Simulation summary

crystal, space group, theory, spontaneous polarization P_s [μC/cm²]
cubic Rb₂KFeF₆, -, "r2SCAN+U, at 0 K, by one route", 0.0
Sb₂As₂Se₅I₂, C2, "r2SCAN+rVV10, at 0 K, by one route", 53.6
Ge₂BrCl₃, Pc, "optB86b-vdW, at 0 K, by one route", 21.8
K2NbOBr5, Imm2, "r2SCAN+rVV10, at 0 K, by one route", 15.4
CsSb2F7, Fmm2, "r2SCAN, at 0 K, by one route", 57.8
H₂O, P4₂nm, "r2SCAN+rVV10, at 0 K, by one route", 83.9
Tm₂GeI₂, R3̄m, "vdW-DF-cx, at 0 K, by one route", 0.0
Sr₂NbSbO₆, R3, "r2SCAN, at 0 K, by one route", 103.0